compound, space group, method, result
LuMo₂Al₄, I4/mmm, r2SCAN meta-GGA, theoretical density 6.69 g cm⁻³; atomisation energy per atom 4.69 eV atom⁻¹; DOS at the Fermi level 0.42 per eV per atom
Cr3Re2, I4/mmm, DFT (PBE), theoretical density 13.55 g cm⁻³; E_hull (compound itself excluded from the hull) 51 meV per atom; atomisation energy per atom 5.56 eV atom⁻¹; DOS at the Fermi level 0.99 per eV per atom
Cs₂K₃Zn₅As₅, P6̄m2, r2SCAN+rVV10, theoretical density 4.38 g cm⁻³; E_hull (compound itself excluded from the hull) 2 meV per atom; atomisation energy per atom 2.45 eV atom⁻¹
BiBrCl2, Pnma, r2SCAN+D4, theoretical density 5.21 g cm⁻³; E_hull (compound itself excluded from the hull) 21 meV per atom
Ag₂SiSe₃, Cmc2₁, DFT (PBE), theoretical density 5.23 g cm⁻³; E_hull (compound itself excluded from the hull) 16 meV per atom; atomisation energy per atom 3.17 eV atom⁻¹
CsCrCl₃, P3₁21, r2SCAN+U, theoretical density 3.64 g cm⁻³; E_hull (compound itself excluded from the hull) 21 meV per atom
K₃Cr₄F₁₂, R3̄m, r2SCAN+U+rVV10, theoretical density 3.00 g cm⁻³; E_hull (compound itself excluded from the hull) 106 meV per atom
Ba(CN)₂, Pnma, r2SCAN meta-GGA, theoretical density 3.31 g cm⁻³; E_hull (compound itself excluded from the hull) 298 meV per atom; atomisation energy per atom 5.82 eV atom⁻¹
K3Al3S4I4, C2, DFT (PBE), theoretical density 2.19 g cm⁻³; E_hull (compound itself excluded from the hull) 65 meV per atom; atomisation energy per atom 3.33 eV atom⁻¹
Ni3PtO6, R3, r2SCAN meta-GGA, theoretical density 8.00 g cm⁻³; E_hull (compound itself excluded from the hull) 12 meV per atom; atomisation energy per atom 4.63 eV atom⁻¹
EuBeSiS₄, I222, r2SCAN+rVV10, theoretical density 3.61 g cm⁻³; E_hull (compound itself excluded from the hull) 7 meV per atom; atomisation energy per atom 4.75 eV atom⁻¹
Rb3Na2Lu5O10, C2/m, r2SCAN meta-GGA, theoretical density 7.32 g cm⁻³; E_hull (compound itself excluded from the hull) 31 meV per atom; atomisation energy per atom 5.69 eV atom⁻¹
Cs₂SnI₂Br₄, P4₂/mnm, r2SCAN+rVV10, theoretical density 4.67 g cm⁻³; E_hull (compound itself excluded from the hull) 8 meV per atom; atomisation energy per atom 2.86 eV atom⁻¹
MgAlSiN₃, P2₁, r2SCAN meta-GGA, theoretical density 3.19 g cm⁻³; E_hull (compound itself excluded from the hull) 1 meV per atom; atomisation energy per atom 5.51 eV atom⁻¹
GdYB₄C₄, P4/m, r2SCAN meta-GGA, theoretical density 5.43 g cm⁻³; E_hull (compound itself excluded from the hull) 2 meV per atom; atomisation energy per atom 6.86 eV atom⁻¹; DOS at the Fermi level 0.18 per eV per atom
Tl₅ScO₄, P2₁/m, r2SCAN+rVV10, theoretical density 9.40 g cm⁻³; atomisation energy per atom 4.19 eV atom⁻¹